First-principles data

Task: estimate the r²SCAN result for LiLuPb (space group F-43m, cubic).
Answer: bulk modulus 51 GPa

Task: estimate the r²SCAN result for K5Na7O6 (space group P1, triclinic) (spin polarization neglected).
Answer: energy of formation -1.23 eV per atom

Q: What does r²SCAN+rVV10 give for KMoCl4 (space group P-1, triclinic)?
A: The volume is 24.3 Å³ per atom.

Q: What does r²SCAN give for Li10Cr2N7 (space group R-3, rhombohedral)?
A: The volume is 10.6 Å³ per atom.

Q: What does r²SCAN give for Al2SnAs2Te (space group R3m, rhombohedral) (spin polarization neglected)?
A: The theoretical band gap is 0.00 eV.

Q: What does r²SCAN give for MgNi2F6 (space group P42/mnm, tetragonal)?
A: The shear modulus is 47 GPa and the Young's modulus is 123 GPa.

Q: What does r²SCAN+rVV10 give for NaOs2P2 (space group I4/mmm, tetragonal)?
A: The volume is 15.4 Å³ per atom.

Q: What does r²SCAN give for ordered Cs0.5Na0.5H (space group I-42d, tetragonal)?
A: The shear modulus is 4 GPa and the Young's modulus is 11 GPa.